Simulation summary

| formula | space group | system | functional | remark | result |
|---|---|---|---|---|---|
| Sn₂GeSi | No. 12 | - | DFT-PBE | - | d_min(Sn–first shell) 2.641 Å; longest Sn bond length in the first coordination shell 2.851 Å |
| GeSb₂S₂Te₂ | - | atomically thin sheet | DFT (LDA) | without LO-TO splitting | top zone-centre optical mode 251 cm^-1 |
| Na₅CoSO₂ | No. 123 | (001) biaxial strain, ε = -1.5% | MACE-MPA-0 (machine-learned potential) | without LO-TO splitting | top zone-centre optical mode 647 cm^-1 |
| Pt10Zn3Sn3 | Amm2 | -1.2% biaxial strain in the (100) plane | DFT-PBEsol | - | cell length a 8.201 Å; b lattice parameter 7.591 Å; lattice parameter c 7.984 Å; D_calc 16.73 g/cm3; average nearest-neighbour interatomic distance 2.672 Å; d_min(Zn–first shell) 2.637 Å |
| PbSiC2 | P3m1 | on the lattice of SnSiC2 | GW (G0W0@PBEsol) | - | calculated direct band gap 1.905 eV |
| SnGeN₂ | No. 46 | (001)-plane biaxial strain: +1.5%, cell clamped out of plane | DFT-PBEsol | - | hole effective mass (harmonic mean over directions) 0.603 m_e; strain energy per atom 4.303 meV per atom; mean in-plane normal stress in the tension-positive convention 3.709 GPa |
| In3GaTe4 | - | sheet | PBE+D3(BJ) | - | calculated direct band gap 1.332 eV |
| NiSe | F-43m | - | AM05 | - | density of states within about 0.2 eV of the Fermi energy 1.028 states/eV per atom; ⟨vF⟩ 5.187 10⁵ m/s |